Calculated properties

Sn3S4Se2, 2D sheet by HSE06@PBE => ionisation energy 6.61 eV